| compound | system | functional | remark | energy relative to AbC AccA stacking [meV per unit cell] | interlayer distance between facing atomic planes [angstrom] | Δφ (electrostatic potential in vacuum, above minus below) [mV] |
|---|---|---|---|---|---|---|
| bilayer of GaSe-type GaInS2 (S-In-Ga-S from the bottom) on PtSe2 in AbC CbbC stacking | bottom-up stacking notation, uppercase anions, strained into a commensurate 1×1 cell | DFT (LDA) | not checked against measurements | 80.09 | 3.638 | 359.5 |